| crystal | system | functional | remark | ⁶⁷Zn quadrupole coupling constant (C_Q) [MHz] | electric field gradient asymmetry parameter |
|---|---|---|---|---|---|
| a-Ga-Zn-O (cation ratio Ga:Zn = 1:2) | Zn atom (bonded to 4 O; 2.33 Å from the defect) at an O vacancy (charge +2; the missing O was bonded to 1 Ga and 3 Zn; nearest metals Zn at 2.3 Å, Zn at 2.4 Å, Zn at 2.7 Å, Ga at 3.0 Å and Ga at 3.5 Å) | r2SCAN | such values missed their lab check; a learned potential made the glass | -25.1 | 0.20 |
| a-Ga-Zn-O (cation ratio Ga:Zn = 1:1) | Zn atom (bonded to 4 O; 3.01 Å from the defect) at an O vacancy holding two H (charge 0; as two H on metals; the missing O was bonded to 2 Ga and 1 Zn; nearest metals Ga at 1.7 Å, Ga at 2.0 Å, Zn at 2.4 Å, Zn at 3.0 Å and Zn at 3.3 Å) | r2SCAN | such values missed their lab check; a learned potential made the glass | 19.2 | 0.31 |